Calculated properties

Compound	Case	Functional	Remark	Shortest W-N distance across the interface [Å]	Shortest W-Ti distance across the interface [Å]
coincidence interface of W(001) with TiN(001)	8:9 lattice match, 45° rotation, strains of -0.2% and -0.2% in TiN	r2SCAN meta-GGA	an idealized interface; a lower structure may exist	2.17	2.57